InAs (F-43m) with Sn on 6.25% of the In sites (1.1×10²¹ cm⁻³), periodic array of neutral dopants, at the undoped r2SCAN+rVV10 lattice, no spin-orbit coupling by TASK on r2SCAN geometries (remark: not checked against measurements; the sampled k-points may miss some valleys) -> Fermi level relative to the conduction band minimum 1.277 eV
amorphous In-Ga-Zn oxide (In:Ga:Zn = 1:1:4), O atom (neighbours Zn at 1.90 Å (which has 4 O), Zn at 1.97 Å (4 O), Zn at 1.98 Å (3 O), Zn at 1.99 Å (5 O); 3.06 Å from the defect) at an O vacancy holding one H (charge +1; as H on metal; the missing O was bonded to 4 Zn; nearest metals Zn at 2.0 Å, Zn at 2.0 Å, Zn at 2.0 Å, Zn at 3.0 Å and Zn at 3.4 Å) by r2SCAN (remark: such values missed their lab check; a learned potential made the glass) -> NQCC C_Q for ¹⁷O -1.51 MHz, asymmetry parameter of the nuclear quadrupole interaction 0.73
amorphous TiO2 with 4.1 OH/nm², reaction C3H9OSi* + H2 → C3H10OSi + H* at a full inhibitor layer of (dimethylamino)trimethylsilane (bound by SiMe3(NMe2) + H* → SiC3H9* + C2H7N; 3.4 per nm²), 1.46 nm² cell, gas at 10 Pa by transition-state theory on r2SCAN+rVV10 (remark: this method missed its lab check on layers' densities and losses; one patch of a glass that a learned potential made) -> Arrhenius parameter Ea for the rate constant from the adsorbed state at 250 °C 1.66 eV, lg(A/s⁻¹) for the forward reaction of the adsorbed reactant, T = 250 °C 10.9, log k (base 10, k in s⁻¹) for the surface reaction from the adsorbed state at 250 °C -5.2, activation energy from the local Arrhenius slope for gaseous product desorption at 250 °C 0.52 eV, log10 of the prefactor of desorption of the gaseous product in s⁻¹ at 250 °C 18.0, base-10 logarithm of the product desorption rate constant in s⁻¹ at 250 °C 13.0
low-density amorphous InGaZnO4 (5.53 g/cm³), O atom (bonded to 1 In, 1 Ga and 1 Zn; 2.79 Å from the defect) at an O vacancy holding one H (charge +1; as H on metal; the missing O was bonded to 3 In and 1 Ga; nearest metals Ga at 1.9 Å, In at 2.2 Å, In at 2.4 Å, In at 2.6 Å and Zn at 3.3 Å) by HSE06 on r2SCAN geometries (remark: such values missed their lab check; a learned potential made the glass; includes a lasting rearrangement of the glass; the sign means little, as η is near 1) -> NQCC C_Q for ¹⁷O -5.09 MHz
gas-phase reaction SnCl2(NMe2)2 → SnCl2(NMe2) + NMe2 by ωB97M(2)//PBE0-D3(BJ) (remark: not checked against measurements) -> bond dissociation enthalpy at 298 K 231.5 kJ/mol
a free-standing (010) film of 6 cation layers cut from antipolar orthorhombic (Pbca) Hf0.5Zr0.5O2, indexed on a 10.0 × 5.2 × 5.1 Å cell, Hf and Zr in alternate planes, with 2 H2O taken up on each face per 51 Å² cell by r2SCAN+rVV10 (remark: not checked against measurements) -> in-plane surface stress τ in the direction of the 5.06 Å cell vector (positive in tension) -0.65 N/m, in-plane surface stress normal to the 5.06 Å lattice vector (positive = tensile) -1.30 N/m, magnitude of the surface shear stress along the 5.06 Å cell edge 0.15 N/m
Os (space group P63/mmc), free-standing 0.87 nm diameter [10-10] nanowire, 20 atoms per repeat by PBEsol on rescaled r2SCAN geometries (remark: this method missed its lab check on elements' work functions) -> work function 4.80 eV
surface reaction CHCHO_ads → HCO_ads + CH_ads over Rh(211) by rev-vdW-DF2 (remark: not checked against measurements) -> ΔEr (each adsorbed species calculated separately) -0.44 eV
gas-phase dissociation Ru(allyl)I⁺ → RuI + allyl⁺ by ωB97M-V//ωB97X-D3(BJ) (remark: not checked against measurements; unsure, as CCSD(T) disagrees; a ground state's spin is unsure) -> dissociation energy at 0 K 3.12 eV
a parallel bilayer of MoSe2 on WSe2 in AbA CaC stacking, sites lettered from the bottom, anions in capitals, strained to a common lattice by rev-vdW-DF2 with spin-orbit coupling (remark: not checked against measurements) -> calculated band-gap energy 1.0 eV
clean NiSi(010) (Pnma setting, b the shortest axis), Cl atom (bonded to Ta, and to Si of the surface) of intact adsorbed TaCl5, coverage 0.89 per nm² by RPBE ΔSCF on r2SCAN+rVV10 geometries (remark: its lab check passed, but had no case like this; the thin slab distorts; the surface is metastable, as it has a lower form; at best metastable, as a reacted form is lower) -> BE(Cl 2p3/2) relative to the Fermi edge with single-line experimental calibration 199.39 eV
amorphous Al2O3 with 7.2 OH/nm², reaction benzotriazole → C6H4N3* + H* (by N-H scission), 1.11 nm² cell, gas at 10 Pa by transition-state theory on ωB97M-V//r2SCAN+rVV10 (remark: r2SCAN+rVV10 missed its lab check on sticking probabilities; a higher saddle may lie on the way; includes a surface proton's move; one patch of a glass that a learned potential made; other bonds change too; the product can fall back, so it assumes a further step that takes 1 s; the slab has a lower form; with estimated vibrations) -> base-10 logarithm of the per-site net rate in s⁻¹ at 150 °C, assuming no competing reactions -5.0, base-10 logarithm of the per-site net rate in s⁻¹ at 250 °C, assuming no competing reactions -4.8, base-10 logarithm of the per-site net rate in s⁻¹ at 350 °C, assuming no competing reactions -6.4, base-10 logarithm of the per-site net rate in s⁻¹ at 450 °C, assuming no competing reactions -7.5
gas-phase dissociative ionization e⁻ + SiCl3(dmae) → SiCl2(dmae)⁺ + Cl + 2 e⁻, dmae: 2-dimethylaminoethoxo by ωB97M-V//ωB97X-D3(BJ) (remark: not checked against measurements) -> thermodynamic threshold energy at 0 K 9.31 eV
Al-substituted polar orthorhombic HfO2 with Al on 12.5% of cation sites and 3.12% of the O sites vacant to compensate it, stress-free, one quasi-random Hf28Al4O62 cell by LDA (remark: not checked against measurements; a more distorted form of the stress-free polar phase is lower; uncertain, as one strain is very soft) -> B_VRH 188 GPa, Hill shear modulus, GH 92 GPa
aqueous-phase scission of the silicon–germanium bond in Si(GeH3)F2-GeH3 (a molecular model for SiGe) by the OH⁻ ion, 3 further explicit waters, etchant at 1 mol/L, associative path by ωB97M-V/SMD//B3LYP-D4 (remark: this method missed its lab check; in ωB97M-V/SMD it lies below a neighboring minimum, so is no barrier from that side) -> Gibbs activation energy ΔG‡ of TS1 measured from the separate reactants (2 H transfers with formation of the Si-O bond, 25 °C) 35.9 kJ/mol
interstitial molecular H2 in amorphous indium zinc oxide (In:Zn = 1:3) by r2SCAN (remark: a learned potential made the glass; not checked against measurements) -> H2 dissociation barrier standard deviation (lowest single hop to M–H + OH, over sites next to voids, defect charge 0) 0.16 eV, SD of the minimum one-step H2 hopping barrier across sites bordering voids (charge state 0) 0.53 eV
dissociative electron attachment to gas-phase MgI yielding I⁻ and Mg by ωB97M-V//ωB97X-D3(BJ) (remark: not checked against measurements) -> thermodynamic threshold energy at 0 K -1.25 eV
ionizing electron–W(CO)5(PH3) collision in the gas phase that yields the W(CO)5 cation, a neutral PH3 fragment and 2 free electrons by PBE0-D3(BJ)//ωB97X-D3(BJ) (remark: not checked against measurements) -> thermodynamic threshold energy at 0 K 10.09 eV
proton bound to O at the 180° domain wall on (100) in tetragonal PbTiO3, with a and b clamped to SrTiO3, charge +1, defect at (0.5, 0, 0.5) of the non-polar parent's cell, one defect per 65 Å² of wall, wall moving held flat by r2SCAN+rVV10 (remark: not checked against measurements; uncorrected for its images' field, which can attract the wall) -> energy barrier for the DW to step through the point defect, easy direction of motion 0.450 eV, barrier to the wall stepping through the defect in the less favourable direction 0.450 eV, overall barrier to wall passage through the defect, lower-barrier direction 0.554 eV, Ea for domain-wall motion past the defect (overall, hard direction) 0.555 eV
Si-doped rutile TiO2 (1 Si replacing Ti in 8 formula units), (001) film at -2% biaxial strain, space group C2/m by HSE06 on r2SCAN+rVV10 geometries (remark: not checked against measurements) -> calculated band-gap energy 3.4 eV
A-lanthanum oxide, F replacing O, in its lowest form at each charge by HSE06 (remark: unreliable, as a carrier is only weakly bound; not checked against measurements) -> formation energy change ΔE_form at the VBM for defect charge -1 and a -1.5% hydrostatic change in cell volume 75 meV, formation energy change ΔE_form at the VBM for defect charge -1 and a +1.5% hydrostatic change in cell volume -85 meV, formation energy at -2% (001) biaxial strain relative to the unstrained crystal, charge state -1, Fermi level at the valence band maximum 185 meV, formation energy at +2% (001) biaxial strain relative to the unstrained crystal, charge state -1, Fermi level at the valence band maximum -337 meV, strain-induced shift in formation energy for the lowest-energy defect orientation, uniaxial stress along [100], -1% strain, q = -1, EF = E_VBM -18 meV, strain-induced shift in formation energy for the lowest-energy defect orientation, uniaxial stress along [100], +1% strain, q = -1, EF = E_VBM -38 meV
CF2 on the GaN(0001) surface with 3/4 ML NH2 and 1/4 ML NH3 on the top Ga atoms, coverage 0.95 per nm², intact by r2SCAN+rVV10 (remark: the slab has an unscreened polarization field; at best metastable, as a reacted form is lower in r2SCAN+rVV10) -> q_ads (Bader, net) -0.36 e, adsorption-induced change in vacuum level, ΔE_vac 0.95 eV
water attack on cluster-modeled SiGe (SiH2(OH)-GeH3) with Si-Ge bond rupture in aqueous solution, 3 further explicit waters, in pure water, associative path by ωB97M-V/SMD//B3LYP-D4 (remark: this method missed its lab check; ωB97M-V's barriers for Ge and SiGe are far above those from measured etch rates) -> effective activation Gibbs energy at 25 °C (maximum rise above the lowest preceding minimum, reactants included) 94.0 kJ/mol, log10 k (Eyring, per bond, k in s⁻¹, 25 °C, pure water) -3.7
exchange reaction RhCl(CO)2(g) + AlI3(g) → RhI(CO)2(g) + AlClI2(g) by CCSD(T)//ωB97X-D3(BJ) (remark: not checked against measurements) -> ΔHr(T = 298 K) -43.6 kJ/mol
C40 TaSi2 (space group P6222), averaged over orientations, single crystal with fully diffuse surfaces by r2SCAN+SOC + a Boltzmann size-effect model (remark: not checked against measurements; its bulk resistivity comes from a calculation that missed its lab check) -> resistivity of a 5 nm wide square wire at 295 K 76.4 μΩ cm, resistivity of a 10 nm wide square wire at 295 K 54.8 μΩ cm, resistivity of a 20 nm wide square wire at 295 K 43.9 μΩ cm, resistivity of a 50 nm wide square wire at 295 K 37.4 μΩ cm
the aqueous cleavage of the Si-N bond of Si(NH2)2F-N(SiH3)2 (a cluster model of silicon nitride) by acid hydrolysis with H3O⁺, 3 further explicit waters, etchant at 1 mol/L, associative path by ωB97M-V/SMD//B3LYP-D4 (remark: this method missed its lab check; probably overstates the barrier, as another protonated group would leave first; ωB97M-V's Si-N barriers are far below those from measured etch rates) -> effective activation Gibbs energy at 25 °C (maximum rise above the lowest preceding minimum, reactants included) 46.0 kJ/mol, common logarithm of the transition-state theory (TST) rate per bond per second in 1 molar etchant at 25 °C 4.7
titanium disilicide (space group Fddd, no. 70), Cl interstitial defect, Cl takes a site of Si and pushes that atom out, under 1 bar each of HCl and H2, if no compound forms by r2SCAN+rVV10 on rescaled r2SCAN geometries (remark: not checked against measurements) -> common logarithm of the equilibrium Cl-to-host atom ratio in solid solution at 100 °C -62.3, common logarithm of the equilibrium Cl-to-host atom ratio in solid solution at 400 °C -36.8, common logarithm of the equilibrium Cl-to-host atom ratio in solid solution at 800 °C -24.9
thermal ALD of Co on Co(0001) from Co(CO)3(NO), then H2O, doses: 10 Pa for 2 s then 100 Pa for 10 s, with 5 s purges by a mean-field microkinetic model on RPBE//rev-vdW-DF2 (worse than guessing on published processes) (remark: this model missed its lab check; the model has no sink for the precursor's carbon, so any that stays limits growth; self-limited growth) -> net per-cycle Co growth at 300 °C 3.4 atoms/nm²
Ni-terminated δ-Ni2Si(100) with Sb substituted for one Si atom 3.5 Å below the surface, axes b < a < c by rev-vdW-DF2 -> height of the antimony atom over the uppermost atoms of the pristine surface -3.32 Å, shift of Sb from its lattice site 0.21 Å, shortest d(Sb–Ni) 2.42 Å, atoms-in-molecules (AIM) charge of antimony 0.38 e, maximum relaxation distance of any host atom 0.40 Å
reaction Ru(cyclo[CCHCHCHCH])* → Ru* + cyclo[CCHCHCHCH]* on Ru/Si-terminated CsCl-type RuSi(110) by harmonic transition-state theory on RPBE//rev-vdW-DF2 (remark: no saddle, and the path may rise further) -> lg(k_fwd/s⁻¹) at 200 °C -4.8, lg(k_fwd/s⁻¹) at 300 °C -1.6, lg(k_fwd/s⁻¹) at 400 °C 0.7, log10(k_rev/s⁻¹) at 300 °C, per site at unit coverages 9.6
adsorbed N2H4 on bare Ru(0001), coverage 0.99 per nm², intact by r2SCAN+rVV10 -> length of the shortest adsorbate-to-surface N-Ru bond 2.19 Å, largest N-N bond length change, adsorbed minus free molecule 0.035 Å, largest adsorption-induced change in N-H bond length 0.008 Å
adlayer of MoCp on Si-terminated hexagonal MoSi2(10-11), 1.78 nm² cell by rev-vdW-DF2 (remark: lies above a mixture of thinner and denser layers in rev-vdW-DF2) -> work function Φ at 2.8 nm⁻² 3.79 eV, average Bader charge per adsorbate at a coverage of 2.8 nm⁻² 0.22 e